Simulation summary

Compound, Space group, Case, Method, Energy relative to the unstrained cell [meV/atom], "Mean in-plane stress, positive in tension [GPa]"
Sr4SbTe2Cl, "I4/mmm, #139", +1.2% biaxial strain in the (100) plane, TM, 2.413, 0.945